Q: What does r2SCAN molecular dynamics give for the recoil ejection of Hf from the surface of initially bare monoclinic HfO2(-111), then modified (O replaced by S: 0.8 per nm²) (kick along the outward normal to the Hf atom, which has 5 Hf-O and 1 Hf-S bonds to the surface and lies 1.13 Å below the highest atom, 1.31 nm² cell at 0 K, one trajectory after a recoil of 17.93 eV, the departing fragment being the kicked atoms with any ligands that hung on them, less any that have broken away)?
A: The Δz(t = 129.43 fs) of the outgoing fragment is 3.50 Å, the Δz(t = 170.8 fs) of the outgoing fragment is 4.00 Å, the Δz(t = 231.33 fs) of the outgoing fragment is 4.51 Å and the Δz(t = 284.56 fs) of the outgoing fragment is 5.01 Å.

Q: What does HISS give for interstitial C near the interface of SiO2 on 4H-SiC(1-100) (6.2 Å into the 4H-SiC from interface 2, bonded to 1 C + 2 Si at charge +2, bonded to 4 Si at charge -2, Fermi level at the VBM of 4H-SiC, against graphite) (remark: one site in one model; not checked against measurements)?
A: The formation energy (q = +2) is 3.83 eV, the formation energy (q = +1) is 4.80 eV and the formation energy (q = 0) is 6.52 eV.

Q: What does r²SCAN give for oxygen vacancy near the a-HfO₂/a-SiO₂ interface (model 2) (5.3 Å into the amorphous SiO2 from interface 1, total charge 0, reaction: Si-Si + H2 → Si-H + H-Si) (remark: one path at one site in one model; not checked against measurements)?
A: The Ea,fwd is 1.81 eV, the reverse energy barrier is 2.97 eV and the ΔE = E_final − E_initial is -1.17 eV.

Q: What does HSE06 give for N on the O site neighboring an Al vacancy in theta-Al₂O₃ (space group C2/m) (charge -3, spin 1/2, on the Al site with 4 O at a mean 1.77 Å and the O site with 3 Al at a mean 1.83 Å, about Cs symmetry, nucleus: Al with 6 O at 1.84 to 1.97 Å, part of the defect, 3.87 Å from the atom with the most spin) (remark: the isotropic part lacks core polarization)?
A: The principal ²⁷Al hyperfine coupling of smallest magnitude is -0.46 MHz, the intermediate-magnitude principal component of A(²⁷Al) is -0.47 MHz and the principal ²⁷Al hyperfine coupling of largest magnitude is 0.70 MHz.

Task: estimate the PBEsol ΔSCF on r2SCAN+rVV10 geometries result for an O atom (in CHMnO2; bonded to C; accepting an H bond from O) of the adsorbed product of the step O-Mn(EtCp)* + HCOOH → O-Mn(O2CH)* + EtCpH (earlier: Mn(EtCp)2 binds at O-H and loses EtCp as EtCpH) on silanol-terminated SiO₂ (α-cristobalite, (101) face) with 4.9 single ≡Si–OH sites per nm² (adsorbate coverage of 0.61 per nm²) (remark: not checked against measurements; the product may have lower forms).
Answer: O 1s binding energy minus that of O bonded to C in gaseous HCOOH -1.19 eV

Q: What does HSE06 give for an Y vacancy neighboring an interstitial H atom in cubic Y₂O₃ (charge -1, spin 1/2, on the Y site with 6 O at a mean 2.28 Å, about C1 symmetry, nucleus: H with 1 O at 0.97 Å, part of the defect, 3.84 Å from the atom with the most spin) (remark: this charge is never the stable one)?
A: The A_iso(¹H) is 0.01 MHz, the ¹H dipolar hyperfine coupling T (A∥ = a_iso + 2T) is 1.34 MHz and the integrated spin magnetization in the atom's Voronoi volume is -0.001 electrons.

Task: estimate the rev-vdW-DF2 result for the reaction CHCHCCH(O)CH2CH2CCH* → CHCHCCH(O)CH2CH2CC* + H* on Rh(100).
Answer: stretched C-H bond length in the TS geometry (bond breaking) 1.52 Å, rigid-slab imaginary frequency at the first-order saddle point, given as a positive number 801 1/cm, Bader charge on the adsorbate in the transition state (net) -1.13 e and ZPVE correction to the forward barrier height -0.15 eV

Q: What does r²SCAN give for P on the Se site in 2H-WSe₂ (total magnetic moment 1 μB for q = 0 and 0 μB for q = -1) (remark: depends on the cell's size; such barriers missed their lab check, and real ones can be far lower)?
A: The Marcus barrier for valence-band hole capture by the -1 charge state is 0.04 eV.

Task: estimate the transition-state theory with Eckart tunneling on PBE0-D3(BJ)//ωB97X-D3(BJ) result for the formation of Ga(CH₂)(CH₃)₂ and HF from Ga(CH₃)₃ and a free F atom via gas-phase abstraction (remark: in ωB97M-V at 300 °C it's limited by collisions, so only an upper bound; overstated, as the saddle lies below the reactants; the pair may be trapped as a complex).
Answer: log₁₀ of the second-order rate constant (cm³ molecule⁻¹ s⁻¹) in the infinite-pressure limit at 100 °C -9.3, log₁₀ of the second-order rate constant (cm³ molecule⁻¹ s⁻¹) in the infinite-pressure limit at 200 °C -9.2, log₁₀ of the second-order rate constant (cm³ molecule⁻¹ s⁻¹) in the infinite-pressure limit at 300 °C -9.2 and log₁₀ of the second-order rate constant (cm³ molecule⁻¹ s⁻¹) in the infinite-pressure limit at 400 °C -9.1

Q: What does HSE06 give for W on Al's site in rhombohedral LaAlO3 (space group R-3c)?
A: The zero-phonon line energy E_ZPL for capture of a hole by the defect with charge +2 is 2.96 eV, the relaxation energy for hole capture in charge state +2 is 0.97 eV, the average phonon energy ⟨ħω⟩ for hole trapping at a defect of charge +2 is 88 meV, the lower-bound estimate of the Huang–Rhys parameter S for hole trapping in charge state +2 is 10.9, the crossing-point barrier for nonradiative multiphonon hole capture by the center in charge state +2 is 1.03 eV and the emission peak energy for radiative hole capture in charge state +2 is 1.99 eV.

Q: What does r2SCAN+rVV10 give for the band of the antisymmetric deformation of CH3 bonded to Mo and Si (mixed with the umbrella of CH3 bonded to Mo and Si; the lower in wavenumber of 2 such; 2 modes per cell) at the reacting site before the step F* + SiMe3* → SiMe3F (earlier: SiMe3F dissociates at its bond to F) on clean Mo(110) (cell area 1.1 nm²) (remark: not checked against measurements)?
A: The integrated IR absorption intensity per cell, polarised along the surface normal is 1.1 km/mol.

Q: What does optB88-vdW//rev-vdW-DF2 give for TiF adsorbed on Al-terminated γ-TiAl(110) precovered with 17.5 Al per nm² (1.37 nm² cell) (remark: the same calculation in rev-vdW-DF2 missed its lab check on clean surfaces)?
A: The formation energy E_f with respect to solid titanium and gaseous HF and H₂ is -1.72 eV and the shift in adsorption energy vs. the clean surface (positive if weaker) is 0.02 eV.

Task: estimate the PBEsol ΔSCF on r2SCAN+rVV10 geometries result for a surface O atom (bonded to 2 La, and to Ta of the adsorbate; level with the adsorbate-free surface's top heavy atom) beside the adsorbed product of the step O-H* + O-Ta(NMe2)4* → (O)2Ta(NMe2)3* + HNMe2 (earlier: Ta(NMe2)5 binds at O-H and loses NMe2 as HNMe2) on hydroxyl-terminated hexagonal La₂O₃(0001) with a surface OH density of 10.0 nm⁻² (adsorbate coverage of 0.83 per nm²) (remark: its lab check passed, but had no case like this; one of several forms of this termination; the surface is metastable, as it has a lower form; the product may have lower forms; a little less sure, as it converged slowly).
Answer: O 1s BE (vs. E_vac of the adsorbate-free surface, one-point calibration to experiment) 532.87 eV

Task: estimate the r²SCAN result for Sc on Hf's site next to a vacancy of O in HfZrO4 (space group Pc) (on the O site with 2 Hf + 2 Zr neighbours at a mean 2.19 Å, net spin 1 μB at charge -2 and 0 μB at charge -3, in a metastable form at charge -3) (remark: the pair isn't bound at some charges; one charge would lose its carrier to a band).
Answer: ΔQ in the one-dimensional configuration coordinate diagram (-2/-3) 1.69 amu^½ Å and maximum atomic displacement between charge states -2 and -3 0.10 Å

Q: What does DD-RSH-CAM give for Re on the Zn site in ordered ZnSe₀.₂₅S₀.₇₅ (space group P-43m) (alloy with an ordered atomic arrangement)?
A: The zero-phonon line for electron capture in charge state +2 is 2.74 eV, the dFC (electron capture, initial charge state +2) is 0.28 eV, the average phonon energy ⟨ħω⟩ for electron trapping at a defect of charge +2 is 31 meV, the Huang–Rhys factor S (lower bound, electron capture, q = +2) is 9.2, the classical barrier for nonradiative electron capture in the +2 charge state is 5.30 eV and the free-to-bound emission peak (radiative electron capture, initial q = +2) is 2.45 eV.

Q: What does RPBE give for the bcc Mo(110) / 4 atomic planes of CsCl-type NiAl(110) / bcc Mo(110) junction (listed from the bottom up, matched at 6:4:6 surface cells, strained by up to 3.1%, each crystal's close-packed rows turned from the last one's by 16° then 16°) (remark: the same calculation in r2SCAN missed its lab check; an idealized interface)?
A: The adhesion energy between the NiAl and the upper Mo is 3.10 J m⁻².

Q: What does r2SCAN+rVV10 give for the IrO₂/o-Hf₀.₅Zr₀.₅O₂/IrO₂ stack in short circuit ((001)-oriented Pca2_1 film, O-terminated (100) electrodes) (8 cation planes thick, ordered alloy, rutile IrO2 strained to fit the film, abrupt single-domain model, polarization counted from cubic fluorite, with 1/2 O added and 1/2 H added for each outermost cation at its top interface, polarized away from the top interface) (remark: not checked against measurements)?
A: The out-of-plane polarization Pz of the film's central structure, evaluated at zero field with cubic fluorite as the reference is 31.8 μC cm⁻², the electric displacement D at the film center is 26.2 μC cm⁻², the out-of-plane strain at the film centre with respect to bulk constrained to the same in-plane lattice is 0.6 % and the average out-of-plane polar cation–anion displacement in the bulk is 0.29 Å.

Q: What does B3LYP-D4/C-PCM give for the second transition state in the aqueous cleavage of the Si-O bond of Si(NH2)(OH)2-OSiH3 (a cluster model of silicon oxynitride) by water (helped by NH3) (3 further explicit waters, etchant at 1 mol/L, associative path; at this point: Si-O breaks)?
A: The interatomic distance r(Si-O) for the bond to the departing group is 2.393 Å and the magnitude of the imaginary wavenumber is 139 1/cm.

Task: estimate the r²SCAN result for an O atom (bonded to 2 Ga and 1 Zn; 2.41 Å from the defect) at interstitial H (charge -1; as H on metal; nearest metals Zn at 1.7 Å, Ga at 1.8 Å, Zn at 2.6 Å, Ga at 2.7 Å and Zn at 2.7 Å) in amorphous Ga-Zn oxide (Ga:Zn = 1:1) (remark: such values missed their lab check; a learned potential made the glass; usually not the lowest form at this charge).
Answer: ¹⁷O C_Q 5.24 MHz and quadrupolar asymmetry parameter ηQ 0.34

Q: What does r²SCAN give for substitutional Cl on the C site at the Si core of the basal 90° Shockley partial dislocation in SiC (space group P6₃mc) (4H polytype, Burgers vector 1/3⟨1-100⟩, line along ⟨11-20⟩, glide plane (0001), core structure: glide set, with the double-period reconstruction, one defect per 12.3 Å of line) (remark: not checked against measurements)?
A: The ε(+1/0) − E_VBM in the bulk is 2.05 eV and the ε(0/-1) − E_VBM in the bulk is 2.45 eV.

Q: What does HSE06 give for Rh on the Zn site in ZnO (charge 0, spin 3/2, about C3v symmetry, nucleus: O with 4 Zn at 1.96 to 1.98 Å, 5.01 Å from the atom with the most spin, mean of 6 alike) (remark: the sign means little, as η is near 1)?
A: The ¹⁷O quadrupole coupling constant is 0.19 MHz and the electric field gradient asymmetry parameter is 0.93.

Task: estimate the HSE06 result for Hg on Al's site in wurtzite AlN (space group P63mc) (charge +1, spin 1, about Cs symmetry).
Answer: integrated spin density summed over all Al sites 0.01 electrons, integrated spin density summed over all Hg sites 0.17 electrons and integrated spin density summed over all N sites 1.82 electrons

Q: What does r²SCAN give for a suspended (110)-oriented film, 0.36 nm in thickness, of Al₂Sc (space group Fd-3m) (3-atomic-layer slab with two Al-terminated surfaces) (remark: magnetic here, unlike the bulk, perhaps spuriously)?
A: The geometry-optimised interlayer separation (layers 1 and 2 from the top) is 1.291 Å and the geometry-optimised interlayer separation (layers 2 and 3 from the top) is 1.291 Å.

Q: What does ωB97M-V/C-PCM//B3LYP-D4 give for Sc–N bond cleavage in ScCl₂(H₂O)-NHSc(OH)₂(H₂O) (a cluster model of ScN) by OH⁻ in aqueous solution (1 M etchant, +3 explicit H2O, hydrolytic cleavage) (remark: this method missed its lab check; the change with temperature is unreliable; the metal has fewer neighbors than in many solids, so may react far more easily than its film; the metal may hold too few waters; ωB97M-V's barriers on metals are below measured ones; forms with a further bridge, which can be much lower, were left out)?
A: The log10(k_Eyring/s⁻¹) per bond at 80 °C with 1 mol/L etchant is 3.5.

Q: What does r2SCAN+rVV10 on rescaled rev-vdW-DF2 geometries give for inward diffusion of P at the Si/Ti-terminated C54-TiSi₂(131) surface (axes a < b < c, 1.4 P atoms/nm², from its most stable site up to 2.15 Å deep to that 2.15 to 4.3 Å deep) (remark: not checked against measurements; a host atom moved far off its site; metastable, as a structure with a displaced host atom lies over 1 eV lower; the saddle leads to a state with a displaced host atom; not the effective barrier, as the route passes a lower minimum that would trap the atom)?
A: The saddle-point energy relative to the initial site, ZPE not included is 0.24 eV.

Task: estimate the r²SCAN result for an added nitrogen atom in amorphous Ta₅₀Si₂₀N₃₀ (in one cell, at the most stable site, with nearby atoms Si 1.72, Ta 2.03, Ta 2.15, Ta 2.16 Å away) (remark: a learned potential made the glass).
Answer: N net atomic charge (Bader partitioning) -1.90 e, N partial volume (approx.) 8.5 Å³ and displacement of the most displaced host atom (Si) 0.55 Å

Q: What does r²SCAN give for a Ga atom (bonded to 5 O; 3.80 Å from the defect) at interstitial H (charge -1; as H on metal; nearest metals Ga at 1.7 Å, Ga at 1.8 Å, Ga at 2.8 Å, Ga at 3.0 Å and Ga at 3.6 Å) in amorphous GaZnO_x (Ga/Zn = 5/1) (remark: not checked against measurements; a learned potential made the glass; usually not the lowest form at this charge; includes a lasting rearrangement of the glass; without the cell's charged background, about 0.2 eV higher per unit of positive charge; with the core hole its sign may differ)?
A: The initial-state ΔBE(Ga 1s) vs. the Ga mean in the defect-free film is -0.20 eV and the Ga 1s binding energy shift in the initial-state approximation, relative to the same atom without the defect is -0.55 eV.

Q: What does r²SCAN give for Ag on the In site in InP (total magnetic moment 1 μB for q = -1 and 0 μB for q = -2) (remark: such values missed their lab check)?
A: The 0 K emission peak width (FWHM) for capture of a CBM electron by the -1 charge state is 0.11 eV and the spectral width of the emission at T = 0 K (h⁺ capture, initial q = -2) is 0.10 eV.

Q: What does G0W0@ωB97X-D3(BJ)//ωB97X-D3(BJ) give for gaseous WO2Et2 (name: diethyldioxotungsten) (remark: not checked against measurements)?
A: The vertical ionization energy from occupied level 7 (counted from the HOMO, degenerate levels as one) is 13.4 eV, the vertical ionization energy from occupied level 8 (counted from the HOMO, degenerate levels as one) is 13.7 eV, the vertical ionization energy from occupied level 9 (counted from the HOMO, degenerate levels as one) is 13.9 eV, the vertical ionization energy from occupied level 10 (counted from the HOMO, degenerate levels as one) is 13.9 eV, the vertical ionization energy from occupied level 11 (counted from the HOMO, degenerate levels as one) is 15.3 eV and the vertical ionization energy from occupied level 12 (counted from the HOMO, degenerate levels as one) is 15.8 eV.

Q: What does r²SCAN give for a Zn atom (bonded to 4 O; 2.89 Å from the defect) at an O vacancy holding two H (charge +2; as one H on metal and a hydroxyl; the missing O was bonded to 4 Zn; nearest metals Zn at 1.9 Å, Zn at 1.9 Å, Zn at 2.1 Å, Zn at 3.2 Å and Zn at 3.4 Å) in amorphous InZnO_x (In/Zn = 1/3) (remark: such values missed their lab check; a learned potential made the glass)?
A: The nuclear quadrupole coupling constant C_Q of ⁶⁷Zn is 15.6 MHz and the quadrupolar asymmetry parameter ηQ is 0.67.

Task: estimate the PBE0-D3(BJ)/SMD//B3LYP-D4 result for the aqueous cleavage of the Si-O bond of Si(CF3)(OH)2-OSiH3 (a cluster model of a low-k film or a silane's monolayer) by acid hydrolysis with H3O⁺ (3 further explicit waters, etchant at 1 mol/L, associative path) (remark: this method missed its lab check; probably too high, as the hydronium must stay beside the bond).
Answer: Gibbs free energy of the reactant complex relative to the separated reactants at 25 °C 29.8 kJ mol⁻¹, ΔG_TS1 relative to the sum of the isolated reactants (Si–O bond making, T = 25 °C) 60.5 kJ mol⁻¹, free energy of intermediate 1 (adduct) at 25 °C with respect to the separated reactants 55.5 kJ mol⁻¹, relative Gibbs energy of TS2 (hydrogen transfer, 25 °C, separated reactants as zero) 76.9 kJ mol⁻¹, ΔG(IM2) relative to isolated reactants (adduct, T = 25 °C) 80.6 kJ mol⁻¹ and free energy of the third transition state (Si-O bond breaking with hydrogen transfer) with respect to the isolated reactants at 25 °C 85.8 kJ mol⁻¹

Task: estimate the HSE06 result for Be on the Ga site neighboring a Ga vacancy in GaN (lowest-energy configuration for each charge state) (remark: the spin is unsure; not checked against measurements).
Answer: thermodynamic transition level ε(-1/-2) relative to the valence band maximum at a hydrostatic volumetric strain of -1.5% 1.750 eV, thermodynamic transition level ε(-1/-2) relative to the valence band maximum at a hydrostatic volumetric strain of +1.5% 1.737 eV, ε(-1/-2) − E_VBM at -2% biaxial (001) strain 1.662 eV, ε(-1/-2) − E_VBM at +2% biaxial (001) strain 1.663 eV, (-1/-2) charge transition level above the VBM at -1% strain under uniaxial stress along [100], most favorable defect orientation 1.697 eV and (-1/-2) charge transition level above the VBM at +1% strain under uniaxial stress along [100], most favorable defect orientation 1.717 eV